strontium niobium oxide (Sr6NbO8) (space group I4/mmm, #139), Cl_O defect (6-fold site), sublattice concentration 1/16 by r2SCAN -> electronic DOS in a window of about ±0.4 eV centered on the Fermi energy 0.446 states/eV per atom
Heusler AlCo2Ti, Mo_Ti defect, sublattice concentration 1/8 by PBEsol+DMFT -> maximum PM-phase persistent d-shell moment 0.469 Bohr magnetons, maximum equal-time d-shell moment 1.732 Bohr magnetons
lanthanum scandium palladium silicide (La2ScPd4Si3) (space group P-4m2, #115), neutral V_Pd defect (site 3 of 3), supercell size: 30 atoms by PBEsol -> electronic DOS in a window of about ±0.4 eV centered on the Fermi energy 0.690 states/eV per atom
ordered Sc0.5Al0.5N (space group Pm, #6), neutral V_N defect (site 5 of 8), 32-atom host supercell, chemical potentials taken from the elemental phases by PET-OMat-S (machine-learned potential) -> formation enthalpy 4.11 eV
intermetallic CaZn3Al(100) surface (space group I4mm, #107), slab thickness = 6.2 Å by LDA -> calculated electronic band gap 0.00 eV
scandium selenide (ScSe) (space group P-6m2, #187), (11-20)-oriented surface, slab thickness = 9.0 Å by PBEsol -> electronic DOS in a window of about ±0.2 eV centered on the Fermi energy 0.869 states/eV per atom
InGaAl4As6 (space group Cm) by r2SCAN -> cell volume per atom 23.7 Å³ per atom
titanium cobalt nickel silicide (Ti2CoNi2Si4) (space group P3m1, #156), neutral Ni_Co defect, 36-atom host supercell, chemical potentials taken from the elemental phases by MACE-MPA-0 (machine-learned potential) -> formation enthalpy 0.03 eV
intermetallic Mg3ZnAl(110) surface (space group C2/m, #12), slab thickness = 12.5 Å by HSE06 -> calculated electronic band gap 0.00 eV
intermetallic CaIrGa3 (space group I4mm, #107) by PET-MAD-S 1.6 (machine-learned potential) -> second-order elastic constant C44 24.69 GPa, polycrystalline Poisson's ratio ν (Hill average) 0.369, aggregate compressional wave velocity V_P 3.605 km/s, polycrystalline shear wave velocity 1.645 km/s, elastic Debye temperature θ_D 205.5 K
HMnCl3 (space group P-1, #2), freestanding sheet, 1-layer by r2SCAN+rVV10 (remark: not the ground state) -> maximum atom-resolved spin moment 4.544 Bohr magnetons
barium calcium zinc nitride (BaCaZnN2) (space group I4mm, #107) by HISS -> calculated electronic band gap 2.04 eV
In3SeF7, neutral V_F defect (site 1 of 3) in a sheet, supercell size: 33 atoms by HISS (remark: doubtful) -> net spin magnetic moment per cell 1 Bohr magnetons
Cu2MgSiSSe3(010) surface (space group Cm, #8), slab thickness = 11.9 Å by HSE12 -> calculated electronic band gap 2.97 eV
intermetallic RhCuAl2 (space group Fm-3m, #225), neutral V_Rh defect, 32-atom host supercell, chemical potentials taken from the elemental phases by r2SCAN -> formation enthalpy 2.26 eV
Ca3Mg2Cu2P4 (space group P-3m1) by PBEsol -> calculated largest E_g near the Fermi energy 0.246 eV, calculated E_gap (HOMO-LUMO) 0.246 eV